- In4Se3 (Pnnm), +3.6% shear strain between [010] and [001]: DFT (r2SCAN) energy relative to the unstrained cell 2.711 meV/atom, shear stress 0.838 GPa
- Mg2AgF5 (Cmcm), +1% biaxial strain in the (001) plane: DFT (r2SCAN) energy relative to the unstrained cell 1.032 meV/atom, mean in-plane stress, positive in tension 1.327 GPa
- TiCrP (P-62m, no. 189), (0001) plane strained biaxially by +2.4%: PET-OMat-S (machine-learned potential) energy relative to the unstrained cell 20.04 meV/atom, mean in-plane stress, positive in tension 9.821 GPa
- Mg6SnSiNF (F-43m, no. 216), uniaxial [111] strain of -2.4%: DFT (r2SCAN) energy relative to the unstrained cell 3.657 meV/atom, uniaxial stress, positive in tension -3.055 GPa
- CdSe (P42/mnm, no. 136), (100) plane strained biaxially by +3%: DFT (PBEsol) (remark: doubtful: two programs disagree under PBEsol) energy relative to the unstrained cell 7.114 meV/atom
- La3CuZrS7 (P63, no. 173), (10-10) plane strained biaxially by +2.4%: PET-MAD-S 1.6 (machine-learned potential) (remark: doubtful) energy relative to the unstrained cell 6.120 meV/atom, mean in-plane stress, positive in tension 1.574 GPa
- SeO2 (Pmc21), -2% biaxial strain in the (010) plane: CHGNet 0.3.0+D3(BJ) (machine-learned potential) (remark: doubtful: it relaxed to a cell whose proportions differ from the given one's by over 8%) energy relative to the unstrained cell 2.053 meV/atom, mean in-plane stress, positive in tension -1.364 GPa
- Rb2GeClBr5 (I4mm, no. 107), (001) plane strained biaxially by +2.4%: PET-MAD-S 1.6 (machine-learned potential) energy relative to the unstrained cell 1.695 meV/atom, mean in-plane stress, positive in tension 0.346 GPa
- CrPt5 (P4/mmm, no. 123), (001) plane strained biaxially by +0.5%: DFT (PBEsol) energy relative to the unstrained cell 0.885 meV/atom, mean in-plane stress, positive in tension 1.936 GPa
- Mg2Hg6S5Se3 (P3m1, no. 156), ε_biax = +2.4% in the (11-20) plane, all other strains zero: DFT (PBEsol) energy relative to the unstrained cell 10.46 meV/atom, mean in-plane stress, positive in tension 2.617 GPa
- Ge2N2O (Cmc21, no. 36), uniaxial [100] strain of +1.5%: DFT (r2SCAN) energy relative to the unstrained cell 1.396 meV/atom, uniaxial stress, positive in tension 2.454 GPa
- AgBC4N4 (P-43m, no. 215), uniaxial [001] strain of -1.6%: DFT (r2SCAN) energy relative to the unstrained cell 0.064 meV/atom, uniaxial stress, positive in tension -0.047 GPa
- GeO2 (C2/m, no. 12), uniaxial [001] strain of +1%: rigid-ion Morse (force field) energy relative to the unstrained cell 0.182 meV/atom, uniaxial stress, positive in tension 0.230 GPa
- SrHOCl (P63mc, no. 186), (11-20) plane strained biaxially by +2.25%: MACE-MPA-0 (machine-learned potential) energy relative to the unstrained cell 3.497 meV/atom, mean in-plane stress, positive in tension 1.247 GPa
- Bi2InS4I (C2/m, no. 12), ε_biax = +3% in the (001) plane, all other strains zero: DFT (r2SCAN) energy relative to the unstrained cell 13.61 meV/atom, mean in-plane stress, positive in tension 2.499 GPa
- SnPtO4 (Cmmm, no. 65), (100) plane strained biaxially by -1.5%: r²SCAN+D3(BJ) energy relative to the unstrained cell 10.28 meV/atom, mean in-plane stress, positive in tension -9.941 GPa
- Co4Ni (Immm, no. 71), (100) plane strained biaxially by -1.6%: PET-OMat-S (machine-learned potential) energy relative to the unstrained cell 6.451 meV/atom, mean in-plane stress, positive in tension -5.949 GPa
- Ti3MoRu3Co (P4mm), +2% biaxial strain in the (100) plane: HSEsol (remark: doubtful) energy relative to the unstrained cell 16.43 meV/atom, mean in-plane stress, positive in tension 9.135 GPa
- SrCaAg2AsP (P-3m1), -1.5% biaxial strain in the (0001) plane: N12 energy relative to the unstrained cell 5.874 meV/atom, mean in-plane stress, positive in tension -2.858 GPa
- Ir2Rh4Al3Ga3 (Pmmm), +0.8% uniaxial strain along [100]: hybrid DFT (HSE06) energy relative to the unstrained cell 0.857 meV/atom, uniaxial stress, positive in tension 2.209 GPa
- Y3AgPd2Si2Ge (Amm2, no. 38), uniaxial [100] strain of +1%: SevenNet-0 (machine-learned potential) energy relative to the unstrained cell 0.529 meV/atom, uniaxial stress, positive in tension 0.873 GPa
- SbInO3 (Pnma), +1.2% shear strain between [010] and [001]: PET-OMAD-S (machine-learned potential) energy relative to the unstrained cell 0.406 meV/atom, shear stress 0.819 GPa
- Sr4ZnCdSi4O2S12 (P-4, no. 81), uniaxial [100] strain of +2%: DFT (PBEsol) energy relative to the unstrained cell 1.703 meV/atom, uniaxial stress, positive in tension 1.229 GPa
- In3Ga2As5 (C2), +2.4% biaxial strain in the (100) plane: PET-OMat-S (machine-learned potential) energy relative to the unstrained cell 8.336 meV/atom, mean in-plane stress, positive in tension 1.992 GPa